{"compound": "β-(InxGa1−x)2O3 (x = 0.25)/β-AlInxGa1−xO3 (x = 0.5) heterostructure, coherently strained to (010)-oriented β-In0.5Ga1.5O3", "method": "a dielectric-dependent hybrid + SOC", "remark": "this method failed a lab check: barrier for holes", "VBM of β-In0.5Ga1.5O3 relative to β-AlIn0.5Ga0.5O3 [eV]": 0.060}
{"compound": "Ni2Si on SiGe(001)", "method": "r2SCAN with HSE06 band edges", "Schottky barrier height for electrons [eV]": 0.75, "Schottky barrier height for holes [eV]": 0.29}